Simulation summary

| formula | symmetry | case | theory | remark | result |
|---|---|---|---|---|---|
| amorphous SiO2 with 4.1 OH per nm² | - | GaCl3 adsorbed, 1.45 nm² cell | transition-state theory on r2SCAN+rVV10 | not checked against measurements; one patch of a glass that a learned potential made; the slab has a lower form | Arrhenius activation energy of molecular desorption (250 °C) 1.29 eV; log10 of the prefactor of molecular desorption in s⁻¹ (250 °C) 16.9; log10 of the rate constant of molecular desorption in s⁻¹ (150 °C) 1.5; log10 of the rate constant of molecular desorption in s⁻¹ (250 °C) 4.5; log10 of the rate constant of molecular desorption in s⁻¹ (350 °C) 6.5; log10 of the rate constant of molecular desorption in s⁻¹ (450 °C) 7.9 |
| the gas-phase dissociative electron attachment e⁻ + WOCl4 → WCl4⁻ + O | - | - | PBE0-D3(BJ)//ωB97X-D3(BJ) | not checked against measurements | thermochemical threshold energy at 0 K 3.81 eV |
| 4H-silicon carbide | P63mc | C–Ti complex (C(Si)–Ti(Si)), 4H polytype, charge 0, C1 symmetry, local vibrational mode: the highest of 5 found about its light atoms, mostly of atoms other than the defect's C, in a phonon gap | DFT-r2SCAN | its lab check passed, but had no case like this; the defect has a further local mode, which wasn't calculated | harmonic wavenumber 713 cm-1; harmonic wavenumber (¹³C in place of ¹²C at the defect's C) 711 cm-1; harmonic wavenumber (¹³C in place of ¹²C at a C 1.66 Å from the defect's C) 705 cm-1 |
| monoclinic P21/c Hf0.5Zr0.5O2 with 6.25% cation-site Al doping and 1.56% of O sites vacant for charge compensation | - | polar-phase (001) in-plane lattice, ε∥ = +2%, this phase in its lowest-energy epitaxial orientation, single quasirandom Hf15Zr15Al2O63 supercell | r2SCAN+rVV10 | - | mean Bader charge of Al 2.59 e; mean Bader charge of Hf 2.72 e; mean Bader charge of Zr 2.68 e; mean Bader charge of O -1.37 e |
| zinc-blende SiGe | F-43m | Pt on Si's site, an ordered alloy, net spin 1 μB at charge -1 and 0 μB at charge -2 | DFT-r2SCAN | the same atoms are lower as another defect; the spin is unsure; one charge would lose its carrier to a band | mass-weighted displacement ΔQ between the charge states (-1/-2) 2.96 amu^½ Å; largest displacement of an atom between the charge states (-1/-2) 0.14 Å |
| zinc-blende gallium phosphide | - | vacant Ga site, charge -2, spin 1/2, about C3v symmetry, nucleus: P with 3 Ga at 2.35 to 2.36 Å, with the most spin | DFT-HSE06 | the isotropic part lacks core polarization | principal ³¹P hyperfine value (smallest in size) 274 MHz; principal ³¹P hyperfine value (middle in size) 274 MHz; principal ³¹P hyperfine value (largest in size) 914 MHz |
| self-supporting (001)-cut sheet of tetragonal anatase (I41/amd) TiO2 made up of 10 layers of cations | - | nothing adsorbed on either face | r2SCAN+rVV10 | not checked against measurements | spacing between cation layers 1 and 2 (counted from the surface, mean of both faces) 2.315 Å; spacing between cation layers 2 and 3 (counted from the surface, mean of both faces) 2.389 Å; spacing between cation layers 3 and 4 (counted from the surface, mean of both faces) 2.380 Å; spacing between cation layers 4 and 5 (counted from the surface, mean of both faces) 2.378 Å; spacing between cation layers 5 and 6 (counted from the surface, mean of both faces) 2.380 Å |
| hydrogenated amorphous silicon carbide (SiC:H) with 42% H (modelled as Si40C44H60) | - | one HCl molecule, at one cell's lowest site, centred 2.93 Å from the nearest atom of the undisturbed glass, closest contact H to H 1.77 Å, at rest | r2SCAN+rVV10 | the glass is a bond-switching model; for the intact gas, which may also react with the glass | harmonic wavenumber of the guest with the glass held still (highest mode) 2680 cm-1; harmonic wavenumber of the guest with the glass held still (2nd highest mode) 360 cm-1; harmonic wavenumber of the guest with the glass held still (3rd highest mode) 300 cm-1; harmonic wavenumber of the guest with the glass held still (4th highest mode) 80 cm-1; harmonic wavenumber of the guest with the glass held still (5th highest mode) 60 cm-1; harmonic wavenumber of the guest with the glass held still (6th highest mode) 40 cm-1 |
| tetragonal LaNi9Si2 | I41/amd | r2SCAN-relaxed structure | LAK + Boltzmann transport with a constant mean free path | the same calculation in r2SCAN missed its lab check; so anisotropic that a polycrystal's value can lie far from the mean | ordinary weak-field Hall coefficient at 295 K (negative if electron-like) (field along a) 1.55 ×10⁻¹⁰ m³/C; ordinary weak-field Hall coefficient at 295 K (negative if electron-like) (field along c) -4.48 ×10⁻¹⁰ m³/C; ordinary weak-field Hall coefficient at 295 K (negative if electron-like) (averaged over directions) -0.460 ×10⁻¹⁰ m³/C |
| diamond-cubic germanium | Fd-3m | Re on a lattice site, total magnetization (μB): 1 for q = 0, 0 for q = -1 | HISS | such values missed their lab check | emission width at 0 K (electron capture at charge 0) 0.08 eV; emission width at 0 K (hole capture at charge -1) 0.08 eV |
| c-silicon | - | N on a lattice site, charge 0, spin 1/2, about C3v symmetry, nucleus: Si with 4 Si at 2.32 to 2.35 Å, 2.32 Å from the atom with the most spin, mean of 3 alike | r2SCAN on HSE06 geometries | the isotropic part lacks core polarization | isotropic ²⁹Si hyperfine coupling a 7.09 MHz; axial ²⁹Si hyperfine coupling b (A∥ = a + 2b) -1.18 MHz |
| MeCpH adsorbed on Si-terminated PtSi(011) (axes b < a < c) | - | MeCpH: 1-methylcyclopentadiene | rev-vdW-DF2 | - | shortest bond from adsorbate C to surface Si 1.94 Å; longest C-C bond length within the adsorbate 1.56 Å |
| gaseous MoCl2Br3 | - | name: tribromodichloromolybdenum | PBE0-D3(BJ)//ωB97X-D3(BJ) | not checked against measurements | vertical ionization energy 8.97 eV; vertical electron affinity 3.52 eV; adiabatic electron affinity 4.15 eV; anion vertical detachment energy 4.19 eV |
| NH2/NH-terminated β-Si3N4(0001) with 6.0 NH2 nm⁻² and 6.0 NH nm⁻² | - | Cl atom (in BClH2N; bonded to B) of the adsorbed product of the step N-BCl2* + NH3 → N-BCl(NH2)* + HCl (earlier: BCl3 binds at N-H and loses Cl as HCl), adsorbed at a surface density of 0.67 × 10¹⁴ per cm² | PBEsol ΔSCF on r2SCAN+rVV10 geometries | not checked against measurements; the product may have lower forms | core-level Cl 2p3/2 binding-energy shift (relative to Cl bonded to B in gaseous BCl3) -3.24 eV |
| (0001) LaF3 surface | - | reaction La* + 3 F* + 3 Hhfac(g) → La vacancy + La(hfac)3(g) + 3 HF(g) at a top La atom (originally bonded to 9 F), surface unit cell of 1.33 nm² | ωB97M-V//r2SCAN+rVV10 | r2SCAN+rVV10 missed its lab check on which materials etch | overall reaction energy per atom removed 5.05 eV |
| cubic copper | Fm-3m | In_Cu at the (111) CTB | DFT-r2SCAN | this method missed its lab check | change in the fault energy per 1% of sites (estimated for a dilute random solution) -2.3 mJ/m² |
| (100)-oriented freestanding β-Ga2O3 (C2/m) film 6 cation layers thick | - | indexed using lattice parameters 12.2, 3.0 and 5.8 Å, 2×1 simulation cell, 2 HCl per 35 Å² added to each of the two surfaces | r2SCAN+rVV10 | the same calculation in HSE06 missed its lab check; sensitive to the arrangement of H; the k-mesh can miss a band edge | ionisation energy (from the bulk band edge, mean of both faces) 7.91 eV |
| gaseous TaH2Cl3 | - | name: trichlorodihydridotantalum | binary-encounter-Bethe (BEB) theory on Hartree-Fock orbitals with an ωB97M-V threshold | not checked against measurements; Hartree-Fock's electronic state may differ from DFT's | total electron-impact ionization cross section at 100 eV 13.1 Å²; total electron-impact ionization cross section at 200 eV 10.3 Å²; total electron-impact ionization cross section at 500 eV 5.95 Å²; total electron-impact ionization cross section at 1000 eV 3.58 Å² |
| neutral Ar atom interacting with a neutral Hg atom in vacuum | - | head-on approach along the lowest potential curve found, at the stated c.m. energy | scalar-relativistic CCSD(T) | not checked against measurements | distance of closest approach (at 1000 eV) 0.625 Å |
| ε1-copper germanide | - | (110)-oriented top face, current lying in the (110) plane and normal to [001], single-crystalline, specularity p = 0, a axis shorter than b | r2SCAN + a Boltzmann size-effect model | not checked against measurements; its bulk resistivity comes from a calculation that missed its lab check | square-wire resistivity at 295 K (5 nm wide) 23.9 μΩ cm; square-wire resistivity at 295 K (10 nm wide) 15.5 μΩ cm; square-wire resistivity at 295 K (20 nm wide) 11.1 μΩ cm |
| aqueous HO2⁻ etch step that breaks the Si-Ge bond of the SiGe model cluster SiH2(GeH3)-GeH3 but not the etchant's O-O bond | - | explicit solvation by 3 further H2O, 1 mol dm⁻³ etchant, by an associative mechanism | B3LYP-D4/C-PCM | this method missed its lab check; ωB97M-V's barriers for Ge and SiGe are far above those from measured etch rates | Gibbs energy rise at 25 °C (between the two points that set ωB97M-V's barrier) 43.0 kJ/mol |
| adsorbed SiH3Cl on Ni–Si-terminated NiSi(010) (lattice constants ordered b < a < c) | - | - | RPBE//rev-vdW-DF2 | the same calculation in rev-vdW-DF2 missed its lab check; some starts fell apart, so it may be short-lived | adsorption energy (negative if bound) -0.22 eV; formation energy (against SiH4(g), HCl(g) and H2(g)) -0.90 eV |
| P42/nmc tetragonal ZrO2, Al on 6.25% of cation sites, compensating O vacancies on 1.56% of O sites | - | polar-phase (001) in-plane lattice, ε∥ = -3%, this phase in its lowest-energy epitaxial orientation, single quasirandom Zr30Al2O63 supercell | DFT-r2SCAN | not checked against measurements; the tetragonal cell is distorted, and is tetragonal only on average | mean optical permittivity 4.91 |
| hexagonal HfReSi | P-62m | r2SCAN-relaxed structure | r2SCAN + Boltzmann transport with a constant mean free path | not checked against measurements | transverse orbital magnetoresistance Δρ/ρ (averaged over three axes, with field times mean free path at 100 T nm) 1.1 %; transverse orbital magnetoresistance Δρ/ρ (averaged over three axes, with field times mean free path at 1000 T nm) 32 %; longitudinal orbital magnetoresistance Δρ/ρ (averaged over three axes, with field times mean free path at 100 T nm) 0.66 %; longitudinal orbital magnetoresistance Δρ/ρ (averaged over three axes, with field times mean free path at 1000 T nm) 12 % |
| gaseous AlBrI | - | name: bromoiodoaluminium | ωB97M-V//ωB97X-D3(BJ) | - | change in the cation's energy on relaxing from the neutral's geometry -0.90 eV; change in the anion's energy on relaxing from the neutral's geometry -0.63 eV |
| scission of SiHI3* into SiI3* and H* on the (011) face of IrSi terminated by Si (axes b < a < c) | - | - | harmonic transition-state theory on optB88-vdW//rev-vdW-DF2 | the same calculation in rev-vdW-DF2 missed its lab check on barriers; the path may rise further; it probably has a faster way to split; only an estimate, as no saddle converged; a reactant or product has no intact minimum; further bonds break past the saddle | log10 of the backward rate constant in s⁻¹ (300 °C, per site at unit coverages) 0.4 |
| amorphous InGaZnO4 (a-InGaZnO4) | - | O atom (bonded to 1 In, 1 Ga and 1 Zn; to 1 In, 1 Ga and 2 Zn without the defect; 1.64 Å from the defect) at interstitial H (charge +1; as a hydroxyl; nearest metals Zn at 2.3 Å, Zn at 2.4 Å, Zn at 2.5 Å, In at 2.5 Å and In at 2.7 Å) | LAK on r2SCAN geometries | such values missed their lab check; a learned potential made the glass | quadrupole coupling C_Q of ¹⁷O 2.24 MHz |
| hydrogenated amorphous silicon carbonitride (SiCN:H) with 39% H (modelled as Si36N22C28H54) | - | reaction Si-H + NH3 → Si-NH2 + H2 of one molecule with one Si-H bond, at one 1.47 Å bond picked as typical, with the attacked Si bonded to 1 H and 3 N, and the leaving H to 1 Si | rev-vdW-DF2 on r2SCAN+rVV10 geometries | barely checked against measurements; the glass is a bond-switching model; probably about 0.2 eV too low, to judge by coupled cluster on molecules | transition-state energy (relative to the free gas and the empty glass) 1.71 eV; activation barrier (from the molecule's lowest state beside the bond) 2.16 eV |
| bare C54-TiSi2(001) | - | surface Ti atom (bonded to 7 Si, and to N of the adsorbate; level with the adsorbate-free surface's top heavy atom) beside intact adsorbed NH2, coverage 0.64 per nm² | r2SCAN ΔSCF on r2SCAN+rVV10 geometries | its lab check passed, but had no case like this; the thin slab distorts; the surface is metastable, as it has a lower form | core-level Ti 2p3/2 binding-energy shift (relative to the substrate's own line) 0.61 eV; initial-state part of the Ti 2p3/2 shift (relative to the substrate's own line) 0.93 eV; final-state (screening) part of the Ti 2p3/2 shift (relative to the substrate's own line) -0.32 eV |
| amorphous In-Ga-Zn-O (In:Ga:Zn = 2:1:1) | - | Ga atom (bonded to 5 O; 3.33 Å from the defect) at interstitial H (charge -1; as a hydroxyl; nearest metals Zn at 2.5 Å, Zn at 2.6 Å, In at 2.6 Å, In at 2.8 Å and Ga at 2.8 Å) | DFT-r2SCAN | not checked against measurements; a learned potential made the glass; metals trap two of the electrons, and in HSE06 such forms are almost never as stable as charge +1; includes a lasting rearrangement of the glass; without the cell's charged background, about 0.2 eV higher per unit of positive charge; with the core hole its sign may differ | initial-state Ga 1s binding-energy shift (relative to its element's mean in the defect-free film) 0.37 eV; initial-state Ga 1s binding-energy shift (relative to the same atom without the defect) 0.04 eV |
| the gas-phase dissociation Sn(vinyl)⁺ → Sn + C2H3⁺ | - | - | ωB97M-V//ωB97X-D3(BJ) | not checked against measurements; an atom's spin-orbit lowering may be too small | dissociation energy at 0 K 4.41 eV |
| gas-phase reaction IF5⁻ → IF4 + F⁻ | - | - | ωB97M-V//ωB97X-D3(BJ) | not checked against measurements; unsure, as CCSD(T) disagrees | dissociation energy at 0 K 2.94 eV |